First-principles data

crystal, case, theory, remark, result
In-Zn-O in the amorphous phase (In:Zn at. ratio 5:1), "O atom (bonded to 4 In; to 3 In without the defect; 2.89 Å from the defect) at interstitial H (charge -1; as H on metal; nearest metals Zn at 1.8 Å, In at 2.0 Å, In at 3.3 Å, In at 3.3 Å and In at 3.4 Å)", DFT (r2SCAN), such values missed their lab check; a learned potential made the glass; usually not the lowest form at this charge, quadrupole coupling C_Q of ¹⁷O 3.14 MHz; field-gradient asymmetry η 0.40
amorphous Ga-Zn oxide (Ga:Zn = 5:1), "O atom (bonded to 3 Ga at 1.83 to 2.05 Å), defect-free, quenched sample 3", HSE06 on r2SCAN geometries, such values missed their lab check; a learned potential made the glass, quadrupole coupling C_Q of ¹⁷O 4.64 MHz
amorphous In-Ga-Zn oxide (In:Ga:Zn = 1:4:1), "O atom (bonded to 1 In and 2 Ga; 2.83 Å from the defect) (the higher in coupling of 2 such) at interstitial H (charge -1; as H on metal; nearest metals Ga at 1.6 Å, Zn at 2.7 Å, Ga at 3.1 Å, Ga at 3.2 Å and Zn at 3.3 Å)", HSE06 on r2SCAN geometries, such values missed their lab check; a learned potential made the glass; usually not the lowest form at this charge, quadrupole coupling C_Q of ¹⁷O 4.92 MHz
Ga2O3 (amorphous), "O atom (bonded to 3 Ga; 3.85 Å from the defect) at an O vacancy holding two H (charge +2; as one H on metal and a hydroxyl; the missing O was bonded to 3 Ga; nearest metals Ga at 1.8 Å, Ga at 1.9 Å, Ga at 2.3 Å, Ga at 3.0 Å and Ga at 3.7 Å)", HSE06 on r2SCAN geometries, such values missed their lab check; a learned potential made the glass, quadrupole coupling C_Q of ¹⁷O 5.03 MHz
In2O3 (amorphous), "O atom (bonded to 4 In; 3.10 Å from the defect) at an O vacancy with one H 2.5 Å away (charge -1; as H on metal; the missing O was bonded to 3 In; the metals nearest to the vacant site are In at 1.7 Å, In at 2.0 Å, In at 2.5 Å, In at 3.3 Å and In at 4.0 Å)", HSE06 on r2SCAN geometries, "such values missed their lab check; a learned potential made the glass; it may ionize in a larger cell; metals trap two of the electrons, and in HSE06 such forms are almost never as stable as charge +1", quadrupole coupling C_Q of ¹⁷O 1.80 MHz
Ga-Zn-O in the amorphous phase (Ga:Zn at. ratio 1:5), "O atom (bonded to 1 Ga and 3 Zn; 2.58 Å from the defect) at an O vacancy holding two H (charge +2; as one H on metal and a hydroxyl; the missing O was bonded to 1 Ga and 3 Zn; nearest metals Ga at 1.8 Å, Zn at 1.9 Å, Zn at 2.5 Å, Ga at 3.2 Å and Zn at 3.2 Å)", DFT (r2SCAN), such values missed their lab check; a learned potential made the glass, quadrupole coupling C_Q of ¹⁷O 3.34 MHz; field-gradient asymmetry η 0.54
amorphous InGaZnO_x (In/Ga/Zn molar ratio 5/1/3), "O atom (bonded to 2 In and 2 Zn at 2.02 to 2.27 Å), no defects, quench #6", DFT (r2SCAN), such values missed their lab check; a learned potential made the glass, quadrupole coupling C_Q of ¹⁷O 3.20 MHz; field-gradient asymmetry η 0.52
In-Zn-O in the amorphous phase (In:Zn at. ratio 2:1), "O atom (bonded to 4 In; 2.47 Å from the defect) at interstitial H (charge -1; as a hydroxyl; nearest metals Zn at 2.4 Å, In at 2.5 Å, Zn at 2.8 Å, Zn at 2.8 Å and Zn at 2.9 Å)", HSE06 on r2SCAN geometries, "such values missed their lab check; a learned potential made the glass; it may ionize in a larger cell; metals trap two of the electrons, and in HSE06 such forms are almost never as stable as charge +1; includes a lasting rearrangement of the glass", quadrupole coupling C_Q of ¹⁷O 3.40 MHz
amorphous In-Ga-Zn oxide (In:Ga:Zn = 3:2:1), "O atom (bonded to 1 In, 1 Ga and 2 Zn; 2.87 Å from the defect) at an O vacancy (charge 0; the missing O was bonded to 1 In, 1 Ga and 2 Zn; nearest metals Ga at 1.7 Å, Zn at 2.0 Å, In at 2.4 Å, Zn at 2.5 Å and Ga at 3.2 Å)", HSE06 on r2SCAN geometries, such values missed their lab check; a learned potential made the glass, quadrupole coupling C_Q of ¹⁷O -2.01 MHz
a-InGaZnO4 model prepared by cooling at 270 K/ps, "O atom (bonded to 1 In and 2 Ga; 3.31 Å from the defect) at an O vacancy with one H 2.7 Å away (charge -1; as H on metal; the missing O was bonded to 1 In, 1 Ga and 1 Zn; the metals nearest to the vacant site are In at 1.3 Å, Ga at 1.6 Å, Zn at 2.7 Å, In at 3.1 Å and Ga at 3.4 Å)", DFT (r2SCAN), "such values missed their lab check; a learned potential made the glass; metals trap two of the electrons, and in HSE06 such forms are almost never as stable as charge +1", quadrupole coupling C_Q of ¹⁷O 4.55 MHz; field-gradient asymmetry η 0.43
amorphous In-Ga-Zn oxide (In:Ga:Zn = 2:1:3), "O atom (bonded to 1 Ga and 2 Zn; 2.85 Å from the defect) at an O vacancy (charge 0; the missing O was bonded to 1 In, 1 Ga and 1 Zn; nearest metals Ga at 1.7 Å, Zn at 1.7 Å, In at 2.2 Å, In at 3.0 Å and Zn at 3.3 Å)", LAK on r2SCAN geometries, such values missed their lab check; a learned potential made the glass, quadrupole coupling C_Q of ¹⁷O -3.67 MHz
In-Zn-O in the amorphous phase (In:Zn at. ratio 1:2), "O atom (bonded to 4 Zn; 2.72 Å from the defect) at an O vacancy with one H 2.9 Å away (charge -1; as H on metal; the missing O was bonded to 4 Zn; the metals nearest to the vacant site are Zn at 1.5 Å, Zn at 1.6 Å, Zn at 1.8 Å, Zn at 2.3 Å and Zn at 3.2 Å)", DFT (r2SCAN), "such values missed their lab check; a learned potential made the glass; it may ionize in a larger cell; metals trap two of the electrons, and in HSE06 such forms are almost never as stable as charge +1", quadrupole coupling C_Q of ¹⁷O -2.37 MHz; field-gradient asymmetry η 0.80
amorphous Ga-Zn oxide (Ga:Zn = 1:1), "O atom (bonded to 2 Ga and 2 Zn; 3.06 Å from the defect) at an O vacancy (charge +2; the missing O was bonded to 2 Ga and 1 Zn; nearest metals Zn at 1.5 Å, Ga at 2.1 Å, Ga at 2.9 Å, Zn at 3.1 Å and Ga at 3.3 Å)", LAK on r2SCAN geometries, such values missed their lab check; a learned potential made the glass; includes a lasting rearrangement of the glass, quadrupole coupling C_Q of ¹⁷O 2.01 MHz
In-Ga-O in the amorphous phase (In:Ga at. ratio 1:2), "O atom (bonded to 1 In and 2 Ga; 3.13 Å from the defect) at an O vacancy (charge +2; the missing O was bonded to 2 In and 1 Ga; nearest metals Ga at 2.1 Å, In at 2.2 Å, In at 2.4 Å, Ga at 2.9 Å and Ga at 3.4 Å)", DFT (r2SCAN), such values missed their lab check; a learned potential made the glass, quadrupole coupling C_Q of ¹⁷O 4.67 MHz; field-gradient asymmetry η 0.25
amorphous In-Ga oxide (In:Ga = 1:5), "O atom (bonded to 2 In and 1 Ga; to 1 In and 2 Ga without the defect; 2.41 Å from the defect) at an O vacancy (charge +2; the missing O was bonded to 1 In and 2 Ga; nearest metals Ga at 2.4 Å, Ga at 2.6 Å, In at 2.6 Å, In at 3.0 Å and Ga at 3.1 Å)", DFT (r2SCAN), such values missed their lab check; a learned potential made the glass; includes a lasting rearrangement of the glass, quadrupole coupling C_Q of ¹⁷O 4.95 MHz; field-gradient asymmetry η 0.12
amorphous InGaZnO_x (In/Ga/Zn molar ratio 2/3/1), "O atom (bonded to 1 In and 2 Ga at 1.83 to 2.58 Å), no defects, quench #8", DFT (r2SCAN), such values missed their lab check; a learned potential made the glass, quadrupole coupling C_Q of ¹⁷O 4.75 MHz; field-gradient asymmetry η 0.65